{"compound": "TiV2W4Hg", "space_group": "P4/nmm, No. 129", "method": "r²SCAN", "net spin moment [μB/atom]": 0.00}
{"compound": "La5YSc4Al5SiO23N", "space_group": "P1, No. 1", "method": "HSE06", "net spin moment [μB/atom]": 0.00}
{"compound": "FrCsS", "space_group": "Pnma", "method": "rev-vdW-DF2", "net spin moment [μB/atom]": 0.00}
{"compound": "SnV(BO3)2", "space_group": "R-3", "method": "r²SCAN", "net spin moment [μB/atom]": 0.00}
{"compound": "ZrMoN2", "space_group": "Pnma, No. 62", "method": "r²SCAN", "net spin moment [μB/atom]": 0.00}
{"compound": "Y2Sc2C3", "space_group": "I213", "method": "r²SCAN+rVV10", "net spin moment [μB/atom]": 0.00}
{"compound": "TlCu12In6Al5S24", "space_group": "P1, No. 1", "method": "r²SCANh", "net spin moment [μB/atom]": 0.00}
{"compound": "Ac5Ni2Pd2In", "space_group": "P4/mbm, No. 127", "method": "r²SCAN", "net spin moment [μB/atom]": 0.00}